Computed values

GaAlSb2 (R3m), (11-20) surface, 8.6 Å film / DFT-LDA / CBM depth below vacuum: 4.3 eV
2H-carborundum(10-10) surface (P63mc, no. 186), slab thickness 13.3 Å, H-passivated / HSE06@PBE / CBM depth below vacuum: 2.0 eV
chalcopyrite MgSnAs2(110) surface (I-42d, no. 122), 6.5 Å thick film / PBEsol+D3(BJ) / CBM depth below vacuum: 4.6 eV
ordered W0.5Mo0.5S2 (C2/m, no. 12), 2D slab, 1 layer thick / vdW-DF-cx / CBM depth below vacuum: 4.2 eV